DFT results

With BEEF-vdW, we obtain for a (1 1 0)-oriented surface of Mg₃Zn₂Sn (P4/mmm, no. 123) (slab thickness = 4.7 Å) (remark: doubtful) an electron work function of 3.94 eV.

Calculations on a (1 0 0)-oriented surface of Ba₂Ag₃Se₂S₂ (I4/mmm, no. 139) (slab thickness = 7.1 Å) with HSE yield an electron work function of 4.85 eV.

Calculations on a (101̄1)-oriented surface of Cu₂Ni₃Ge₂ (R3̄m, no. 166) (slab thickness = 10.1 Å) with optPBE-vdW yield an electron work function of 4.92 eV.

With GGA-PBEsol, we obtain for the (001) surface of Ti5Nb2 (C2/c) (13.4 Å film) an electron work function of 3.60 eV.